Computed values

We ran PBEsol on the band of the symmetric Hf-C stretch of CH bonded to two C and Hf (mixed with the skeletal bend at Hf bonded to five C and three O; one mode per cell) at the reacting site before the step O-Hf(C5H5)(OH)2* + H2O → O-Hf(OH)3* + CpH (earlier: HfCp(NMe2)3 binds at O-H and loses NMe2 as HNMe2, then H2O replaces the grafted group's NMe2 with OH, releasing HNMe2 (twice)) on alpha-cristobalite SiO2 (101) surface carrying 4.9 × 10¹⁴ single silanols/cm² (1.6 nm² cell) (remark: not checked against measurements; less sure, as it couples to atoms that were held) and found that its infrared intensity (per cell, field normal to the surface) is 11 km/mol. We ran RPBE//rev-vdW-DF2 on the surface reaction cyclo[C(O)CCCHCHCH](a) → CCCHCHCHCO(a) on the Ir(100) facet (remark: not checked against measurements) and found that its reaction energy (each species adsorbed separately) is -0.45 eV. When the In–N complex (In_Hf–N_O) in m-HfO2 (charge +3, spin 1/2, on the O site with 3 Hf at a mean 2.08 Å, about C1 symmetry, nucleus: O with 1 N at 1.34 Å, 2 Hf at 2.23 to 2.50 Å and 1 In at 2.25 Å, 1.34 Å from the atom with the most spin) is calculated with HSE06, the isotropic ¹⁷O hyperfine coupling a is -20.5 MHz, the axial ¹⁷O hyperfine coupling b (A∥ = a + 2b) is -31.7 MHz, the quadrupole coupling eQVzz/h of ¹⁷O is -11.4 MHz, the field-gradient asymmetry η is 0.22, the net spin on the atom (in its Voronoi cell) is 0.168 electrons and the net s spin on the atom (in its PAW sphere) is 0.003 electrons. We ran rev-vdW-DF2//r2SCAN+rVV10 on the reaction O-H* + InCp → O-In* + CpH (first ligand exchange) on hydroxylated wurtzite ZnO(0001), OH_br density = 5.6 nm⁻² (br = bridging) (1.08 nm² cell) (remark: not checked against measurements; the polar slab has an unscreened field) and found that its reaction energy (from the separated reactants to the separated products) is -0.04 eV, its reaction energy (from the separated reactants to the adsorbed products, before desorption) is -0.39 eV and its desorption energy of the gaseous product is 0.36 eV. When the band of the symmetric N-H stretch of NH2 bonded to Si (one mode per cell) at the reacting site before the step N-H* + N-Hf(NH2)3* → (N)2Hf(NH2)2* + NH3 (earlier: HfCl4 binds at N-H and loses Cl as HCl, then NH3 replaces the grafted group's Cl with NH2, releasing HCl (three times)) on β-Si3N4(0001) surface terminated with 6.0 NH2 and 6.0 NH per nm² (1.5 nm² cell) is calculated with rev-vdW-DF2 (remark: such values missed their lab check in r2SCAN+rVV10), the harmonic wavenumber is 3367 cm-1. We ran r2SCAN+rVV10 on rev-vdW-DF2 geometries on an ordered monolayer of the phosphonic acid C6H2F5O3P (R-PO(OH)2 → RPO3H* + ½ H2, R = pentafluorophenyl) on unmodified rhodium (111) (2.68 molecules per nm², 1 per cell) (remark: not checked against measurements) and found that its reaction energy per molecule (from the uncoated surface and the gas, negative if favourable) is -2.11 eV and its work function of the uncoated surface is 5.24 eV. When HCO adsorbed on Ru(0001) precovered with 4.9 C2H5 per nm² (1.02 nm² cell) is calculated with rev-vdW-DF2 (remark: this method missed its lab check on clean surfaces; an adsorbed state may be short-lived; the layer has a lower arrangement that the search missed; the search may have missed a lower arrangement of the layer), the change in adsorption energy from the clean surface (positive if weaker) is 0.08 eV. We ran r2SCAN+rVV10//rev-vdW-DF2 on Si3H8* splitting into SiH3SiH2* and SiH3* on the (112) facet of tetragonal WSi2, Si-terminated, with 4.0 N(CH3)2 per nm² preadsorbed (1.24 nm² cell) (remark: the same calculation in rev-vdW-DF2 missed its lab check on clean surfaces' barriers) and found that its activation barrier from the adsorbed reactant is 1.65 eV, its reverse activation barrier from the separately adsorbed products is 2.39 eV, its energy of the transition state relative to the gas-phase reactant is 1.20 eV and its energy of the transition state less that on the clean surface, both relative to the gas is 1.29 eV.